Computed values

Calculations on the tetragonal Fe2WV(110) surface in P4/mmm, tetragonal (3.9 Å film) with r2SCAN meta-GGA (remark: doubtful) yield a density of states within about 0.2 eV of the Fermi level of 1.070 states/eV per atom, a spin polarisation near the Fermi level of -39.40 % and a largest spin moment on one atom of 2.145 μB. Calculations on the (001) surface of BaPtAl2 in Cmcm (3.7 Å film) with rMS-RPBEl yield a density of states within about 0.2 eV of the Fermi level of 0.651 states/eV per atom. With DFT (PBEsol), we obtain for the tetragonal NiMnSrAs2(100) surface in I-4m2, tetragonal (8.0 Å film) a density of states within about 0.2 eV of the Fermi level of 0.587 states/eV per atom, a spin polarisation near the Fermi level of 10.54 % and a largest spin moment on one atom of 2.726 μB. Calculations on the triclinic Ni13V2(100) surface in P-1, triclinic (8.5 Å film) with HSE06 hybrid DFT yield a density of states within about 0.2 eV of the Fermi level of 0.482 states/eV per atom. Calculations on the rhombohedral Co6Ti7(10-11) surface in R-3m, rhombohedral (8.3 Å film) with r2SCAN meta-GGA yield a density of states within about 0.2 eV of the Fermi level of 1.302 states/eV per atom. Calculations on the tetragonal MoW4Ta3(110) surface in P4/mmm, tetragonal (11.3 Å film) with optPBE-vdW yield a density of states within about 0.2 eV of the Fermi level of 0.699 states/eV per atom. Calculations on a (100) slab of ZrScMg (about 8 Å thick) with r2SCAN meta-GGA yield a density of states within about 0.2 eV of the Fermi level of 0.926 states/eV per atom. With r2SCAN meta-GGA, we obtain for the tetragonal BiCoLa3(100) surface in I4/mcm, tetragonal (14.9 Å film) a density of states within about 0.2 eV of the Fermi level of 0.705 states/eV per atom. With r2SCAN meta-GGA, we obtain for YZrGe in P4/nmm a density of states within about 0.2 eV of the Fermi level of 0.681 states/eV per atom. With DFT-LDA, we obtain for the hexagonal Hf2As(10-10) surface in P-62m, hexagonal (18.7 Å film) a density of states within about 0.2 eV of the Fermi level of 0.656 states/eV per atom. With HSE06 hybrid DFT, we obtain for the tetragonal AlGaZn2Ca(100) surface in I-4m2, tetragonal (4.1 Å film) a density of states within about 0.2 eV of the Fermi level of 0.480 states/eV per atom. With HSE06 hybrid DFT, we obtain for the (010) surface of Y2CuTe in Cmcm (11.2 Å film) a density of states within about 0.2 eV of the Fermi level of 0.459 states/eV per atom. Calculations on a (100) slab of tetragonal ZrS (zirconium monosulfide) in P4/nmm, tetragonal (16.1 Å film) with r2SCAN meta-GGA yield a density of states within about 0.2 eV of the Fermi level of 0.497 states/eV per atom. With r2SCAN meta-GGA, we obtain for the orthorhombic GaAuCa2(010) surface in Amm2, orthorhombic (4.1 Å film) (remark: doubtful) a density of states within about 0.2 eV of the Fermi level of 0.599 states/eV per atom. With DFT (PBEsol), we obtain for a (11-20) slab of AuPt2Fe (about 8 Å thick) a density of states within about 0.2 eV of the Fermi level of 0.746 states/eV per atom, a spin polarisation near the Fermi level of -39.26 % and a largest spin moment on one atom of 3.131 μB. Calculations on a (100) film of Sc2Se (about 7 Å thick, with Lu for the outermost Sc) with v2-sregTM yield a density of states within about 0.2 eV of the Fermi level of 0.968 states/eV per atom. With vdW-DF2, we obtain for a (001) slab of InZn2La (about 8 Å thick (on the ordered crystal's own axes), with Al for the outermost In) a density of states within about 0.2 eV of the Fermi level of 0.674 states/eV per atom. Calculations on the tetragonal Zn4Pd5Sc(110) surface in P4/mmm, tetragonal (6.7 Å film) with AM05 yield a density of states within about 0.2 eV of the Fermi level of 0.355 states/eV per atom. With GAM, we obtain for the (10-10) surface of Hf3PtCu2Zn3 in P-62m (11.8 Å film) a density of states within about 0.2 eV of the Fermi level of 0.986 states/eV per atom. With HSE06 hybrid DFT, we obtain for the (001) surface of Nb2MoGe6 in C222 (13.4 Å film) a density of states within about 0.2 eV of the Fermi level of 0.441 states/eV per atom. With HISS, we obtain for the hexagonal Sn2ZnHf6(10-10) surface in P-62m, hexagonal (13.2 Å film) a density of states within about 0.2 eV of the Fermi level of 0.649 states/eV per atom. Calculations on the hexagonal Hf4SbAs2P(11-20) surface in P-6m2, hexagonal (3.8 Å film) with DFT (PBEsol) yield a density of states within about 0.2 eV of the Fermi level of 0.519 states/eV per atom. Calculations on the (010) surface of Hf2Zr2NbN5 in Imm2 (9.0 Å film) with DFT (PBEsol) yield a density of states within about 0.2 eV of the Fermi level of 0.340 states/eV per atom. With HISS, we obtain for the tetragonal Rh5Hf4Sc(110) surface in P4/mmm, tetragonal (9.2 Å film) a density of states within about 0.2 eV of the Fermi level of 0.369 states/eV per atom.